DFT results

formula  case  method  remark  equilibrium trap charge state with the Fermi level at Ev of GaAs [e]  lowest-energy charge state with the Fermi level at the GaAs CBM [e]
Ga DB backed by three As atoms near the GaAs(110)/HfO₂ interface  0.9 Å into GaAs from interface 1 (top (110) face of GaAs, in contact with HfO₂)  HSE06  one site in one model; shallow levels aren't counted  1  -1